DFT results

1. SnGa₃LiP₄ (space group #156): r2SCAN+rVV10 mass per unit volume 3.98 g/cm^3, formation energy with respect to competing phases 32 meV atom⁻¹, cohesive energy E_c 3.60 eV per atom